DFT results

We ran AM05 on rocksalt ScN (at the lattice parameters of HfN) and found that its density of electronic states g(E) within roughly 0.2 eV on either side of the Fermi level is 0.027 states/eV per atom.